Relaxed structures from a DFT study of these cases:
- dicarbonyl(cyclopentadienyl)cobalt adsorbed on a full inhibitor layer of acetylacetone (enol) (bound by Hacac → C5H7O2* + ½ H2; 2.7 per nm²) on bare Co(0001)
- the reaction CoCp(CO)2 → Co(C5H5)(CO)* + CO* (CoCp(CO)2 = dicarbonyl(cyclopentadienyl)cobalt) at a full inhibitor layer of acetylacetone (enol) (bound by Hacac → C5H7O2* + ½ H2; 2.7 per nm²) on bare Co(0001)
- the reaction CoCp(CO)2 → Co(CO)2* + C5H5* (CoCp(CO)2 = dicarbonyl(cyclopentadienyl)cobalt) at a full inhibitor layer of acetylacetone (enol) (bound by Hacac → C5H7O2* + ½ H2; 2.7 per nm²) on bare Co(0001)
- the reaction [C5H7O2]* + CoCp(CO)2 → [C5H7O2]Co(C5H5)(CO)* + CO (CoCp(CO)2 = dicarbonyl(cyclopentadienyl)cobalt) at a full inhibitor layer of acetylacetone (enol) (bound by Hacac → C5H7O2* + ½ H2; 2.7 per nm²) on bare Co(0001)
- dicarbonyl(cyclopentadienyl)cobalt adsorbed on a full inhibitor layer of acetylacetone (enol) (bound by Hacac → C5H7O2* + ½ H2; 2.7 per nm²), less one molecule per cell, on bare Co(0001)
- the reaction CoCp(CO)2 → Co(C5H5)(CO)* + CO* (CoCp(CO)2 = dicarbonyl(cyclopentadienyl)cobalt) at a full inhibitor layer of acetylacetone (enol) (bound by Hacac → C5H7O2* + ½ H2; 2.7 per nm²), less one molecule per cell, on bare Co(0001)
- the reaction CoCp(CO)2 → Co(CO)2* + C5H5* (CoCp(CO)2 = dicarbonyl(cyclopentadienyl)cobalt) at a full inhibitor layer of acetylacetone (enol) (bound by Hacac → C5H7O2* + ½ H2; 2.7 per nm²), less one molecule per cell, on bare Co(0001)
- the reaction [C5H7O2]* + CoCp(CO)2 → [C5H7O2]Co(C5H5)(CO)* + CO (CoCp(CO)2 = dicarbonyl(cyclopentadienyl)cobalt) at a full inhibitor layer of acetylacetone (enol) (bound by Hacac → C5H7O2* + ½ H2; 2.7 per nm²), less one molecule per cell, on bare Co(0001)

They can include metastable forms and reference structures, such as a clean host or a free molecule. Learned potentials proposed many of the starting structures, and made any amorphous part.

A slab (C27Co113H33O10, net moment 202.2 μB), relaxed in r2SCAN+rVV10 with the first 56 atoms held:
183
Lattice="13.0347 0 0 -6.5174 11.2884 0 0 0 27.5" pbc="T T F"
Co 3.724 0.537 6
Co 10.242 0.537 6
Co -0.466 1.344 6
Co 6.052 1.344 6
Co 1.862 2.15 6
Co 8.38 2.15 6
Co 4.19 2.957 6
Co 10.707 2.957 6
Co 0 3.763 6
Co 6.517 3.763 6
Co 2.328 4.569 6
Co 8.845 4.569 6
Co -1.862 5.375 6
Co 4.655 5.375 6
Co 0.465 6.182 6
Co 6.983 6.182 6
Co -3.724 6.988 6
Co 2.793 6.988 6
Co -1.397 7.794 6
Co 5.121 7.794 6
Co 0.931 8.601 6
Co 7.448 8.601 6
Co -3.259 9.407 6
Co 3.259 9.407 6
Co -0.931 10.213 6
Co 5.586 10.213 6
Co -5.121 11.02 6
Co 1.397 11.02 6
Co 5.121 0.269 8.001
Co 11.638 0.269 8.001
Co 0.931 1.075 8.001
Co 7.448 1.075 8.001
Co 3.259 1.881 8.001
Co 9.776 1.881 8.001
Co -0.931 2.688 8.001
Co 5.586 2.688 8.001
Co 1.397 3.494 8.001
Co 7.914 3.494 8.001
Co 3.724 4.3 8.001
Co 10.242 4.3 8.001
Co -0.465 5.107 8.001
Co 6.052 5.107 8.001
Co 1.862 5.913 8.001
Co 8.38 5.913 8.001
Co -2.328 6.719 8.001
Co 4.19 6.719 8.001
Co 0 7.526 8.001
Co 6.517 7.526 8.001
Co -4.19 8.332 8.001
Co 2.328 8.332 8.001
Co -1.862 9.138 8.001
Co 4.655 9.138 8.001
Co 0.466 9.945 8.001
Co 6.983 9.945 8.001
Co -3.724 10.751 8.001
Co 2.793 10.751 8.001
Co 3.72 0.533 10.04
Co 10.273 0.55 10.026
Co -0.433 1.33 10.035
Co 6.061 1.354 9.995
Co 1.864 2.148 10.032
Co 4.178 3.001 10.046
Co 0.02 3.795 10.017
Co 6.567 3.77 10.012
Co 3.276 9.383 10.039
Co -0.945 10.224 10.019
Co 1.407 11.026 9.987
Co 8.426 2.167 10.083
Co 10.713 2.983 10.055
Co 2.354 4.598 10.077
Co 8.86 4.581 10.101
Co -1.86 5.382 10.077
Co 4.649 5.358 10.059
Co 0.494 6.214 10.145
Co 7.002 6.219 10.061
Co -3.712 7.01 10.074
Co 2.804 6.986 10.056
Co -1.366 7.8 10.098
Co 5.148 7.79 10.083
Co 0.913 8.59 10.059
Co 7.461 8.624 10.105
Co -3.261 9.412 10.062
Co 5.609 10.186 10.114
Co -5.12 11.001 10.116
Co 5.161 0.339 11.937
Co 7.432 1.06 11.918
Co -0.874 2.671 11.902
Co 5.581 2.704 11.869
Co 1.416 3.512 11.908
Co 6.063 5.114 11.897
Co 0.472 9.958 11.883
Co 2.775 10.763 11.866
Co 11.661 0.298 11.993
Co 3.284 1.901 11.963
Co -0.508 5.118 11.991
Co 8.399 5.946 12.028
Co 4.162 6.645 11.975
Co -2.359 6.785 12
Co 2.249 8.319 11.956
Co -1.849 9.198 12.017
Co 0.997 1.095 12.067
Co 9.884 1.824 12.056
Co 7.837 3.483 12.091
Co 10.291 4.28 12.078
Co 1.933 5.844 12.125
Co 6.584 7.522 12.088
Co -4.126 8.352 12.097
Co 4.521 9.124 12.085
Co -3.696 10.78 12.126
Co 7.045 9.957 12.166
Co 3.826 4.23 12.32
Co -0.077 7.519 12.35
C 2.412 0.9 13.397
O 7.851 1.989 13.545
O 8.765 4.547 13.536
O 4.837 7.661 13.532
C -1.494 10.213 13.549
O 5.115 10.352 13.556
O -0.249 5.987 13.744
O 1.102 8.42 13.838
C 9.063 1.628 13.976
C 0.943 5.443 14.013
C 6.079 7.576 14.036
O -0.883 11.193 13.959
C 10.088 2.615 14.07
C 9.839 4.026 14.127
C 6.859 8.782 14.087
C 6.317 10.114 14.113
O 3.969 3.936 14.202
C 2.08 6.291 14.242
H 0.067 3.515 14.349
Co -2.435 8.854 14.289
H 6.441 3.484 14.414
C 1.97 7.69 14.448
H 1.998 10.888 14.398
O 2.632 1.117 14.551
H 10.98 2.3 14.601
H 1.821 3.568 14.642
H 5.813 5.563 14.648
H 7.815 8.672 14.58
C 0.889 4.12 14.735
H 2.931 5.804 14.698
C 9.106 0.409 14.837
H -0.083 0.812 14.871
H -2.465 5.85 14.866
H 10.129 0.077 14.999
H 7.416 6.21 15.015
C 6.354 6.449 14.97
H 3.411 9.151 15.039
C -2.579 4.827 15.2
C -6.378 11.083 15.196
C 5.896 3.232 15.317
C 4.554 3.504 15.287
H -1.613 4.429 15.496
C 2.815 8.355 15.487
H -5.338 11.044 15.493
H 8.655 0.682 15.798
H 0.714 4.307 15.803
H -1.056 6.933 15.897
H -0.233 9.475 15.933
H 6.012 6.707 15.982
H 3.475 7.645 15.98
C -1.692 7.796 16
C -1.251 9.137 16.04
H 9.776 4.77 16.059
H -3.769 6.954 16.105
C -3.117 7.809 16.076
C -2.396 9.983 16.144
H 6.026 10.848 16.064
H -2.391 11.061 16.126
H 2.153 8.813 16.228
C -3.537 9.158 16.189
O 7.965 2.999 16.347
H -4.552 9.485 16.326
H 2.963 2.65 16.446
C 6.743 2.793 16.392
C 3.663 3.486 16.5
H 3.071 4.404 16.515
H 5.272 1.499 17.382
H 4.224 3.426 17.425
C 6.212 2.01 17.579
H 6.974 1.282 17.858
H 6.079 2.674 18.438

A slab (C27Co113H33O10, net moment 201.5 μB), relaxed in r2SCAN+rVV10 with the first 56 atoms held:
183
Lattice="13.0347 0 0 -6.5174 11.2884 0 0 0 27.5" pbc="T T F"
Co 3.724 0.537 6
Co 10.242 0.537 6
Co -0.466 1.344 6
Co 6.052 1.344 6
Co 1.862 2.15 6
Co 8.38 2.15 6
Co 4.19 2.957 6
Co 10.707 2.957 6
Co 0 3.763 6
Co 6.517 3.763 6
Co 2.328 4.569 6
Co 8.845 4.569 6
Co -1.862 5.375 6
Co 4.655 5.375 6
Co 0.465 6.182 6
Co 6.983 6.182 6
Co -3.724 6.988 6
Co 2.793 6.988 6
Co -1.397 7.794 6
Co 5.121 7.794 6
Co 0.931 8.601 6
Co 7.448 8.601 6
Co -3.259 9.407 6
Co 3.259 9.407 6
Co -0.931 10.213 6
Co 5.586 10.213 6
Co -5.121 11.02 6
Co 1.397 11.02 6
Co 5.121 0.269 8.001
Co 11.638 0.269 8.001
Co 0.931 1.075 8.001
Co 7.448 1.075 8.001
Co 3.259 1.881 8.001
Co 9.776 1.881 8.001
Co -0.931 2.688 8.001
Co 5.586 2.688 8.001
Co 1.397 3.494 8.001
Co 7.914 3.494 8.001
Co 3.724 4.3 8.001
Co 10.242 4.3 8.001
Co -0.465 5.107 8.001
Co 6.052 5.107 8.001
Co 1.862 5.913 8.001
Co 8.38 5.913 8.001
Co -2.328 6.719 8.001
Co 4.19 6.719 8.001
Co 0 7.526 8.001
Co 6.517 7.526 8.001
Co -4.19 8.332 8.001
Co 2.328 8.332 8.001
Co -1.862 9.138 8.001
Co 4.655 9.138 8.001
Co 0.466 9.945 8.001
Co 6.983 9.945 8.001
Co -3.724 10.751 8.001
Co 2.793 10.751 8.001
Co -0.45 1.323 10.049
Co 6.047 1.352 10.045
Co 1.882 2.158 10.032
Co 0.005 3.777 10.02
Co 2.34 4.582 10.049
Co 4.65 5.366 10.023
Co 6.997 6.2 10.044
Co 3.265 9.396 10.049
Co -0.922 10.226 10.004
Co 1.412 11.045 9.994
Co 3.713 0.538 10.107
Co 10.273 0.563 10.071
Co 8.409 2.174 10.11
Co 4.182 2.956 10.075
Co 10.695 2.978 10.068
Co 6.53 3.765 10.05
Co 8.849 4.579 10.09
Co -1.862 5.386 10.087
Co 0.459 6.184 10.069
Co -3.71 6.992 10.059
Co 2.78 7.021 10.073
Co -1.376 7.786 10.055
Co 5.139 7.796 10.051
Co 0.96 8.58 10.095
Co 7.453 8.603 10.092
Co -3.254 9.412 10.078
Co 5.6 10.245 10.1
Co -5.083 10.992 10.07
Co -0.895 2.675 11.905
Co 1.382 3.468 11.903
Co 6.032 5.175 11.912
Co 4.155 6.706 11.915
Co 0.513 9.959 11.886
Co 2.804 10.75 11.908
Co 5.156 0.267 11.952
Co 0.975 1.052 11.978
Co 7.447 1.079 11.962
Co 5.574 2.709 11.979
Co 3.732 4.343 12.045
Co -0.483 5.064 12.008
Co 1.907 5.886 11.979
Co 8.373 5.947 12.016
Co -2.345 6.78 12.01
Co -4.17 8.314 12.05
Co 4.645 9.131 11.969
Co -1.77 9.153 11.96
Co 11.658 0.288 12.123
Co 3.205 1.868 12.087
Co 9.83 1.88 12.076
Co 7.805 3.509 12.106
Co 10.28 4.308 12.056
Co -0.02 7.55 12.076
Co 6.496 7.528 12.063
Co 6.99 9.91 12.065
Co 2.328 8.347 12.206
Co -3.69 10.692 12.283
C 1.819 0.302 13.527
O 0.506 6.037 13.51
O 5.948 8.813 13.547
C -2.159 10.43 13.495
O 4.235 3.014 13.555
O 8.845 4.497 13.566
O 7.301 2.144 13.655
O 5.046 0.015 14.048
Co -2.876 8.834 14.003
O 11.849 0.264 14.088
C 8.41 1.585 14.089
C 9.752 3.728 14.144
C 9.621 2.308 14.18
O 2.059 8.453 14.169
H 6.052 4.594 14.255
H 1.927 3.702 14.425
H 0.177 3.708 14.512
C 1.096 5.642 14.623
H 4.694 6.776 14.645
H 0.887 11.042 14.589
O 1.61 0.454 14.688
H 10.427 1.798 14.681
H -1.864 5.217 14.715
C 4.654 3.154 14.824
C 5.587 8.686 14.804
H 2.657 10.982 14.768
C 8.287 0.318 14.883
C 1.072 4.179 14.921
C 5.662 4.027 15.101
C -2.372 4.358 15.142
H 9.013 6.426 15.104
H 6.365 6.741 15.188
C 5.423 7.294 15.283
C 1.965 7.892 15.294
C 5.474 11.132 15.262
H 3.007 1.939 15.395
H -1.313 6.866 15.357
C -3.523 7.347 15.359
H -1.642 3.638 15.5
C 1.676 6.521 15.507
C -2.115 7.568 15.502
H 7.792 8.749 15.631
C 5.453 9.769 15.64
C -4.182 8.571 15.651
C 3.951 2.28 15.808
H 8.195 0.589 15.943
C -1.924 8.921 15.868
H 4.55 1.386 15.999
H -0.435 1.757 15.966
H 1.157 3.983 15.99
H 10.049 4.686 15.989
H -0.972 9.417 15.981
C -3.201 9.543 15.963
H -3.39 10.584 16.167
C 6.47 4.178 16.287
O 7.442 4.941 16.268
H 5.092 7.251 16.32
C 12.116 0.867 16.362
H 3.044 9.408 16.356
H 1.935 6.119 16.478
C 2.198 8.74 16.514
H 11.124 1.143 16.738
H 1.315 9.362 16.687
H 5.356 9.555 16.698
H 3.776 2.793 16.751
H 12.698 0.48 17.198
H 6.118 2.325 17.366
H 2.36 8.134 17.404
C 6.203 3.396 17.556
H 5.267 3.715 18.021
H 7.022 3.588 18.246

A slab (C20Co112H28O8, net moment 201.5 μB), relaxed in r2SCAN+rVV10 with the first 56 atoms held:
168
Lattice="13.0347 0 0 -6.5174 11.2884 0 0 0 25" pbc="T T F"
Co 3.724 0.537 6
Co 10.242 0.537 6
Co -0.466 1.344 6
Co 6.052 1.344 6
Co 1.862 2.15 6
Co 8.38 2.15 6
Co 4.19 2.957 6
Co 10.707 2.957 6
Co 0 3.763 6
Co 6.517 3.763 6
Co 2.328 4.569 6
Co 8.845 4.569 6
Co -1.862 5.375 6
Co 4.655 5.375 6
Co 0.465 6.182 6
Co 6.983 6.182 6
Co -3.724 6.988 6
Co 2.793 6.988 6
Co -1.397 7.794 6
Co 5.121 7.794 6
Co 0.931 8.601 6
Co 7.448 8.601 6
Co -3.259 9.407 6
Co 3.259 9.407 6
Co -0.931 10.213 6
Co 5.586 10.213 6
Co -5.121 11.02 6
Co 1.397 11.02 6
Co 5.121 0.269 8.001
Co 11.638 0.269 8.001
Co 0.931 1.075 8.001
Co 7.448 1.075 8.001
Co 3.259 1.881 8.001
Co 9.776 1.881 8.001
Co -0.931 2.688 8.001
Co 5.586 2.688 8.001
Co 1.397 3.494 8.001
Co 7.914 3.494 8.001
Co 3.724 4.3 8.001
Co 10.242 4.3 8.001
Co -0.465 5.107 8.001
Co 6.052 5.107 8.001
Co 1.862 5.913 8.001
Co 8.38 5.913 8.001
Co -2.328 6.719 8.001
Co 4.19 6.719 8.001
Co 0 7.526 8.001
Co 6.517 7.526 8.001
Co -4.19 8.332 8.001
Co 2.328 8.332 8.001
Co -1.862 9.138 8.001
Co 4.655 9.138 8.001
Co 0.466 9.945 8.001
Co 6.983 9.945 8.001
Co -3.724 10.751 8.001
Co 2.793 10.751 8.001
Co 10.245 0.565 10.032
Co -0.441 1.356 10.035
Co 0.012 3.789 10.041
Co 4.656 5.367 10.044
Co 5.144 7.794 10.028
Co 3.255 9.406 10.039
Co -0.921 10.21 10.022
Co 5.618 10.215 10.041
Co 1.397 11.041 10.036
Co 3.726 0.546 10.061
Co 6.074 1.352 10.058
Co 1.878 2.144 10.056
Co 8.407 2.164 10.147
Co 4.189 2.966 10.076
Co 10.7 2.975 10.056
Co 6.544 3.757 10.058
Co 2.353 4.583 10.056
Co 8.859 4.562 10.124
Co -1.859 5.364 10.085
Co 0.47 6.19 10.083
Co 7.003 6.196 10.05
Co -3.72 6.998 10.059
Co 2.792 7.024 10.072
Co -1.366 7.792 10.054
Co 0.96 8.592 10.105
Co 7.46 8.614 10.106
Co -3.26 9.413 10.063
Co -5.118 11.021 10.11
Co 5.131 0.235 11.933
Co 11.634 0.263 11.915
Co -0.886 2.684 11.935
Co 1.406 3.487 11.917
Co 6.03 5.133 11.918
Co -2.314 6.739 11.95
Co 4.205 6.74 11.936
Co 4.643 9.155 11.914
Co 0.462 9.963 11.937
Co 2.81 10.765 11.916
Co 3.26 1.86 12.034
Co 5.569 2.676 11.972
Co -0.434 5.088 12.047
Co 1.93 5.913 11.985
Co 8.38 5.939 12.011
Co 6.488 7.494 12.022
Co -4.126 8.327 12.032
Co -1.853 9.136 11.962
Co -3.67 10.748 12.025
Co 7.427 1.042 12.056
Co 0.925 1.133 12.052
Co 9.882 1.866 12.106
Co 10.321 4.305 12.133
Co 3.735 4.356 12.09
Co -0.008 7.568 12.07
Co 2.346 8.361 12.142
Co 6.945 9.961 12.11
Co 7.794 3.493 12.152
O 7.332 8.502 13.543
O 4.1 2.926 13.553
O 8.552 4.735 13.576
O 0.547 6.16 13.56
O -5.21 11.144 13.585
O 7.996 2.056 13.674
C 9.287 1.886 14.026
C 10.161 3.042 14.078
C 9.754 4.426 14.089
O 2.21 8.575 14.085
H 3.981 0.707 14.515
H 1.689 3.786 14.484
C 4.847 2.646 14.636
H 11.113 2.852 14.565
H 2.536 11.114 14.569
H 5.528 4.615 14.727
C 1.147 5.819 14.678
H -2.82 6.427 14.676
C 7.207 8.602 14.831
H 10.655 0.493 14.93
H 5.703 0.691 14.856
C 9.586 0.714 14.916
H -0.006 4.026 14.862
C -5.372 11.033 14.867
C 4.768 1.214 15.076
C 0.996 4.391 15.087
C -2.73 5.411 15.07
C 5.589 3.639 15.204
H 5.745 7.131 15.163
C 2.326 7.985 15.192
H 0.262 1.603 15.3
H -1.686 5.215 15.303
H 7.374 6.521 15.278
H 2.01 1.622 15.366
C 1.892 6.671 15.472
C 6.749 7.382 15.531
C -5.611 9.812 15.492
C 1.133 1.025 15.626
H 9.262 0.938 15.941
H 3.949 9.177 15.887
H 9.709 5.339 15.989
H 4.57 1.121 16.144
H 1.234 4.24 16.139
C 6.584 3.549 16.251
C 3.021 8.756 16.282
H 7.035 1.436 16.39
H 2.211 6.257 16.419
O 7.292 4.525 16.513
H 6.723 7.496 16.613
H 2.392 9.597 16.586
H 7.3 9.818 16.566
H 1.086 0.871 16.703
C 6.804 2.278 17.043
H 3.234 8.144 17.157
H 5.914 2.011 17.617
H 7.631 2.45 17.729

A slab (C27Co113H33O10, net moment 200.7 μB), relaxed in r2SCAN+rVV10 with the first 56 atoms held:
183
Lattice="13.0347 0 0 -6.5174 11.2884 0 0 0 27.5" pbc="T T F"
Co 3.724 0.537 6
Co 10.242 0.537 6
Co -0.466 1.344 6
Co 6.052 1.344 6
Co 1.862 2.15 6
Co 8.38 2.15 6
Co 4.19 2.957 6
Co 10.707 2.957 6
Co 0 3.763 6
Co 6.517 3.763 6
Co 2.328 4.569 6
Co 8.845 4.569 6
Co -1.862 5.375 6
Co 4.655 5.375 6
Co 0.465 6.182 6
Co 6.983 6.182 6
Co -3.724 6.988 6
Co 2.793 6.988 6
Co -1.397 7.794 6
Co 5.121 7.794 6
Co 0.931 8.601 6
Co 7.448 8.601 6
Co -3.259 9.407 6
Co 3.259 9.407 6
Co -0.931 10.213 6
Co 5.586 10.213 6
Co -5.121 11.02 6
Co 1.397 11.02 6
Co 5.121 0.269 8.001
Co 11.638 0.269 8.001
Co 0.931 1.075 8.001
Co 7.448 1.075 8.001
Co 3.259 1.881 8.001
Co 9.776 1.881 8.001
Co -0.931 2.688 8.001
Co 5.586 2.688 8.001
Co 1.397 3.494 8.001
Co 7.914 3.494 8.001
Co 3.724 4.3 8.001
Co 10.242 4.3 8.001
Co -0.465 5.107 8.001
Co 6.052 5.107 8.001
Co 1.862 5.913 8.001
Co 8.38 5.913 8.001
Co -2.328 6.719 8.001
Co 4.19 6.719 8.001
Co 0 7.526 8.001
Co 6.517 7.526 8.001
Co -4.19 8.332 8.001
Co 2.328 8.332 8.001
Co -1.862 9.138 8.001
Co 4.655 9.138 8.001
Co 0.466 9.945 8.001
Co 6.983 9.945 8.001
Co -3.724 10.751 8.001
Co 2.793 10.751 8.001
Co -0.466 1.34 10.019
Co 1.897 2.143 10.04
Co 0.004 3.774 10.015
Co 4.656 5.377 10.045
Co 6.985 6.208 10.036
Co -3.713 6.994 10.011
Co -1.359 7.784 10.042
Co -3.247 9.419 10.022
Co -0.912 10.227 10.042
Co -5.108 11.01 10.046
Co 1.398 11.025 10.046
Co 3.759 0.546 10.112
Co 10.256 0.561 10.054
Co 6.062 1.362 10.076
Co 8.391 2.155 10.09
Co 4.205 2.943 10.111
Co 10.681 2.971 10.091
Co 6.523 3.742 10.068
Co 2.345 4.582 10.05
Co 8.856 4.56 10.056
Co -1.852 5.362 10.051
Co 0.498 6.19 10.119
Co 2.803 6.994 10.075
Co 5.127 7.812 10.094
Co 0.946 8.589 10.103
Co 7.44 8.608 10.06
Co 3.275 9.387 10.079
Co 5.605 10.205 10.115
Co 0.892 1.089 11.907
Co -0.922 2.688 11.912
Co 1.371 3.494 11.901
Co 6.104 5.094 11.916
Co 8.389 5.914 11.926
Co -2.378 6.731 11.919
Co -4.155 8.336 11.935
Co -1.878 9.139 11.9
Co 2.797 10.755 11.91
Co 11.612 0.312 12.016
Co 7.487 1.05 12.017
Co 7.926 3.544 12.038
Co 3.75 4.309 12.002
Co -0.488 5.079 11.998
Co 4.244 6.671 12.007
Co 6.592 7.53 12.043
Co 0.486 9.958 12.002
Co -3.727 10.731 12.003
Co 5.218 0.22 12.067
Co 3.143 1.861 12.14
Co 9.818 1.889 12.11
Co 5.637 2.67 12.118
Co 10.248 4.367 12.089
Co 1.957 5.862 12.086
Co -0.121 7.508 12.139
Co 2.362 8.302 12.087
Co 4.607 9.18 12.146
Co 7.082 9.977 12.078
O 3.324 0.394 13.641
O 8.507 2.387 13.616
O 3.956 3.024 13.566
O 0.06 6.049 13.628
O 5.123 7.752 13.578
O 0.701 8.693 13.565
O 5.224 10.483 13.652
C 4.605 0.146 13.982
C 5.536 1.259 13.998
C 1.333 5.818 14.011
C 6.389 7.778 14.031
C 6.508 10.339 14.04
C 9.778 2.524 14.052
C 5.133 2.646 14.093
C 10.322 3.9 14.145
C 2.252 6.928 14.058
C 1.896 8.325 14.066
C 7.088 9.037 14.085
H -1.617 3.92 14.187
H 0.363 1.125 14.462
H 6.482 1.053 14.492
H 1.049 3.751 14.518
H 6.615 5.703 14.473
H 3.202 6.713 14.534
H -4.964 8.986 14.547
H -2.161 9.36 14.485
H 9.999 0.517 14.83
H 2.253 10.282 14.781
C 0.542 0.14 14.908
C 1.531 4.646 14.926
H -1.594 6.14 14.888
C 6.828 6.671 14.919
C -1.705 10.266 14.9
H 1.611 0.02 15.066
C 10.216 1.546 15.1
H 2.587 4.427 15.074
H 5.255 4.491 15.126
H 7.899 6.728 15.089
H 3.574 9.144 15.129
C 2.493 9.258 15.067
H -0.648 10.07 15.068
C 5.649 3.481 15.211
H 6.739 3.508 15.243
C 9.829 4.748 15.197
H 11.287 1.633 15.276
H -3.109 6.867 15.449
C -2.455 5.996 15.536
H 0.029 0.105 15.877
O 8.838 4.389 15.899
H 1.068 4.869 15.896
H 6.325 6.734 15.893
H -2.193 10.48 15.859
H 9.691 1.806 16.029
H 2.057 9.063 16.055
H 5.289 3.055 16.155
H -2.145 5.944 16.584
H 7.406 2.199 17.308
Co 8.325 4.862 17.673
C 8.477 6.558 17.689
O 4.534 1.093 17.819
O 8.546 7.712 17.774
C 7.613 2.92 18.085
H 5.664 3.986 18.323
H 9.777 2.519 18.525
C 6.703 3.876 18.588
C 8.888 3.1 18.718
C 4.846 0.767 18.852
C 7.438 4.707 19.485
C 8.783 4.201 19.586
H 7.048 5.555 20.025
H 9.567 4.615 20.2

A slab (C26Co113H33O9, net moment 200.6 μB), relaxed in r2SCAN+rVV10 with the first 56 atoms held:
181
Lattice="13.0347 0 0 -6.5174 11.2884 0 0 0 27.5" pbc="T T F"
Co 3.724 0.537 6
Co 10.242 0.537 6
Co -0.466 1.344 6
Co 6.052 1.344 6
Co 1.862 2.15 6
Co 8.38 2.15 6
Co 4.19 2.957 6
Co 10.707 2.957 6
Co 0 3.763 6
Co 6.517 3.763 6
Co 2.328 4.569 6
Co 8.845 4.569 6
Co -1.862 5.375 6
Co 4.655 5.375 6
Co 0.465 6.182 6
Co 6.983 6.182 6
Co -3.724 6.988 6
Co 2.793 6.988 6
Co -1.397 7.794 6
Co 5.121 7.794 6
Co 0.931 8.601 6
Co 7.448 8.601 6
Co -3.259 9.407 6
Co 3.259 9.407 6
Co -0.931 10.213 6
Co 5.586 10.213 6
Co -5.121 11.02 6
Co 1.397 11.02 6
Co 5.121 0.269 8.001
Co 11.638 0.269 8.001
Co 0.931 1.075 8.001
Co 7.448 1.075 8.001
Co 3.259 1.881 8.001
Co 9.776 1.881 8.001
Co -0.931 2.688 8.001
Co 5.586 2.688 8.001
Co 1.397 3.494 8.001
Co 7.914 3.494 8.001
Co 3.724 4.3 8.001
Co 10.242 4.3 8.001
Co -0.465 5.107 8.001
Co 6.052 5.107 8.001
Co 1.862 5.913 8.001
Co 8.38 5.913 8.001
Co -2.328 6.719 8.001
Co 4.19 6.719 8.001
Co 0 7.526 8.001
Co 6.517 7.526 8.001
Co -4.19 8.332 8.001
Co 2.328 8.332 8.001
Co -1.862 9.138 8.001
Co 4.655 9.138 8.001
Co 0.466 9.945 8.001
Co 6.983 9.945 8.001
Co -3.724 10.751 8.001
Co 2.793 10.751 8.001
Co -0.465 1.342 10.02
Co 1.898 2.143 10.042
Co 0.006 3.775 10.014
Co 2.346 4.581 10.047
Co 4.656 5.375 10.045
Co 6.984 6.207 10.037
Co -3.712 6.993 10.011
Co -1.358 7.784 10.043
Co -3.248 9.418 10.018
Co -0.914 10.227 10.038
Co -5.109 11.01 10.049
Co 1.396 11.028 10.046
Co 3.757 0.546 10.114
Co 10.256 0.562 10.054
Co 6.063 1.363 10.078
Co 8.389 2.155 10.091
Co 4.207 2.942 10.111
Co 10.682 2.972 10.091
Co 6.524 3.742 10.073
Co 8.856 4.559 10.058
Co -1.85 5.362 10.052
Co 0.501 6.191 10.122
Co 2.806 6.996 10.075
Co 5.13 7.813 10.093
Co 0.945 8.59 10.099
Co 7.441 8.609 10.057
Co 3.272 9.387 10.077
Co 5.604 10.207 10.113
Co 0.893 1.092 11.909
Co -0.92 2.693 11.912
Co 1.372 3.498 11.901
Co 6.105 5.097 11.919
Co 8.389 5.915 11.927
Co -2.38 6.731 11.918
Co -4.155 8.338 11.933
Co -1.88 9.141 11.897
Co 2.795 10.757 11.909
Co 11.614 0.316 12.017
Co 7.487 1.05 12.026
Co 7.926 3.546 12.041
Co 3.751 4.308 12.002
Co -0.485 5.089 12.001
Co 4.238 6.67 12.002
Co 6.594 7.534 12.043
Co 0.485 9.957 11.997
Co -3.729 10.735 12.01
Co 5.216 0.216 12.061
Co 3.144 1.863 12.147
Co 9.82 1.891 12.105
Co 5.639 2.673 12.124
Co 10.248 4.367 12.091
Co 1.961 5.856 12.085
Co -0.126 7.504 12.146
Co 2.351 8.299 12.085
Co 4.595 9.178 12.138
Co 7.077 9.976 12.079
O 8.504 2.38 13.61
O 3.963 3.025 13.575
O 5.078 7.746 13.562
O 0.706 8.69 13.561
O 5.244 10.466 13.637
O 3.316 0.401 13.653
O 0.008 6.054 13.65
C 4.601 0.143 13.971
C 5.542 1.253 13.972
C 9.776 2.52 14.046
C 1.289 5.805 14.001
C 6.343 7.737 14.021
C 6.521 10.295 14.039
C 5.134 2.637 14.103
C 10.304 3.901 14.149
C 2.224 6.902 14.059
C 1.89 8.302 14.072
C 7.073 8.977 14.075
H -1.636 3.941 14.187
H 6.479 5.656 14.445
H 6.486 1.04 14.47
H 0.403 1.067 14.494
H 0.995 3.735 14.495
H 3.17 6.67 14.535
H -4.982 8.902 14.541
H -2.204 9.38 14.537
H 9.996 0.511 14.814
H 2.271 10.254 14.793
C 0.56 0.074 14.929
C 1.486 4.624 14.907
H -1.651 6.16 14.893
C 6.741 6.609 14.9
C -1.705 10.281 14.911
H 2.54 4.397 15.05
H -0.648 10.057 15.04
C 10.223 1.537 15.085
H 7.814 6.614 15.064
H 3.578 9.098 15.137
C 2.498 9.225 15.075
H -4.892 11.224 15.097
H 11.297 1.618 15.245
H 5.21 4.423 15.249
C 9.797 4.741 15.2
C 5.634 3.422 15.265
H 6.723 3.48 15.292
H -3.189 6.863 15.425
C -2.517 6.007 15.532
H 0.035 0.034 15.891
O 8.814 4.363 15.905
H 1.027 4.844 15.879
H 6.246 6.685 15.877
H -2.144 10.533 15.885
H 9.713 1.796 16.023
H 2.06 9.032 16.062
H 5.298 2.928 16.185
H -2.219 5.976 16.585
H 7.433 2.146 17.366
Co 8.295 4.841 17.676
C 8.376 6.543 17.664
O 8.398 7.7 17.729
C 7.64 2.886 18.125
H 5.672 3.905 18.392
H 9.822 2.546 18.522
C 6.72 3.826 18.635
C 8.923 3.105 18.73
C 7.453 4.685 19.508
C 8.811 4.212 19.588
H 7.053 5.531 20.047
H 9.597 4.651 20.181
